## 4H-SiC (No. 186), (Mg(Si) + V(C)) complex, 4H polytype, charge -1, Cs symmetry, local vibrational mode: the 3rd highest of 3, mostly of atoms other than the defect's Mg, in a phonon gap
DFT (r2SCAN) results
kinetic energy distribution (KED) fraction for one carbon atom 2.12 Å from the defect's magnesium: 0.22
squared amplitude of the normalised mass-weighted eigenvector on a C atom 2.09 Å from the defect Mg, larger of 2 such values: 0.17
lesser of the fractional contributions to the mode kinetic energy from the 2 C neighbours 2.09 Å away from the Mg of the defect: 0.12
fractional contribution of a nearby carbon atom to the kinetic energy of the mode (greater of 2 such contributions): 0.06
normalised kinetic energy distribution (KED) weight of the C atom contributing less to the mode out of 2 nearby: 0.06
fractional contribution of the defect's magnesium atom to the kinetic energy of the mode: 0.05

## A-La2O3, (Hf(La) + H(i)) complex, charge 0, at a 4-fold site of O, Cs symmetry, local vibrational mode: the 5th highest of 5, mostly of atoms other than the defect's H
DFT (r2SCAN) results
remark: may lie within the host's longitudinal optical band
squared amplitude of the normalized mass-weighted eigenvector on an O atom close to the defect: 0.10
kinetic energy distribution (KED) fraction for the more strongly contributing of 2 O atoms located 2.56 Å from the defect H: 0.10
fraction of the mode's kinetic energy on an O atom 2.56 Å from the defect's H (smaller fraction of 2 such atoms): 0.10
fractional contribution to the kinetic energy of the mode from one oxygen atom located 2.65 Å from the defect hydrogen: 0.10
kinetic energy distribution (KED) fraction for the more strongly contributing of 2 O atoms located 2.54 Å from the defect H: 0.07
fraction of the mode's kinetic energy on an O atom 2.54 Å from the defect's H (smaller fraction of 2 such atoms): 0.07

## GaSb, (V(Sb) + H(i)) complex, charge 0, Cs symmetry, local vibrational mode: the 2nd highest of 3, a bend or wag of H across its bond to Ga
DFT (r2SCAN) results
fractional contribution of the defect's hydrogen atom to the kinetic energy of the mode: 0.98
tilt of the defect H atom's oscillation direction away from ⟨110⟩: 10 degrees

## wurtzite ZnO (P63mc), Cu on Zn's site next to interstitial Li, charge 0, Cs symmetry, local vibrational mode: the 4th highest of 7
DFT (r2SCAN) results
remark: may lie within the host's longitudinal optical band
fractional contribution of the defect's lithium atom to the kinetic energy of the mode: 0.27
kinetic energy distribution (KED) fraction for the more strongly contributing of 2 O atoms located 1.85 Å from the defect Li: 0.15
fraction of the mode's kinetic energy on an O atom 1.85 Å from the defect's Li (smaller fraction of 2 such atoms): 0.14
fractional contribution to the kinetic energy of the mode from one oxygen atom located 2.13 Å from the defect lithium: 0.12
squared amplitude of the normalized mass-weighted eigenvector on an O atom close to the defect: 0.07
fractional contribution to the kinetic energy of the mode from one oxygen atom located 1.96 Å from the defect lithium: 0.02

## zinc-blende Si0.5Ge0.5 (No. 216), (P(Ge) + O(i)) complex, an ordered alloy, charge +1, Cs symmetry, local vibrational mode: the 4th highest of 7
DFT (r2SCAN) results
kinetic energy distribution (KED) fraction for one germanium atom 1.80 Å from the defect's oxygen: 0.04
tilt of the defect P atom's oscillation direction away from ⟨100⟩: 10 degrees

## bixbyite Y2O3, O(i) defect, charge +2, C1 symmetry, local vibrational mode: the highest of 2
DFT (r2SCAN) results
fractional contribution of the defect's oxygen atom to the kinetic energy of the mode: 0.54
kinetic energy distribution (KED) fraction of the mode for O at 1.47 Å from the defect O (higher-share atom of 2): 0.25
mode localization by kinetic energy fraction on the more weakly participating of 2 O neighbors 1.47 Å from the defect's O: 0.20
tilt of the defect O atom's oscillation direction away from ⟨110⟩: 18 degrees

## GaAs, P(Ga) defect, charge +2, Td symmetry, local vibrational mode: the only one, 3-fold degenerate
DFT (r2SCAN) results
fractional contribution of the defect's phosphorus atom to the kinetic energy of the mode: 0.80
fractional contribution to the mode's kinetic energy from the largest contributor of 4 arsenic atoms 2.39 Å from the defect's phosphorus: 0.04
fraction of the mode's kinetic energy on an As atom 2.39 Å from the defect's P (2nd largest fraction among 4 such atoms): 0.04
fraction of the mode's kinetic energy on an As atom 2.39 Å from the defect's P (3rd largest fraction among 4 such atoms): 0.04
4th largest fractional contribution to the kinetic energy of the mode among the 4 arsenic atoms 2.39 Å from the defect's phosphorus atom: 0.04

## GaN, (B(Ga) + Mn(Ga)) complex, charge -1, C1 symmetry, local vibrational mode: the highest of 7, mainly a stretch of N-B
DFT (r2SCAN) results
fractional contribution of the defect's boron atom to the kinetic energy of the mode: 0.52
fractional contribution to the kinetic energy of the mode from one nitrogen atom located 1.58 Å from the defect boron: 0.19
fractional contribution to the kinetic energy of the mode from one nitrogen atom located 1.71 Å from the defect boron: 0.06
fractional contribution to the kinetic energy of the mode from one nitrogen atom located 1.66 Å from the defect boron: 0.05
fractional contribution to the kinetic energy of the mode from one nitrogen atom located 1.69 Å from the defect boron: 0.05
angle between the c axis and the displacement of the defect B atom: 72 degrees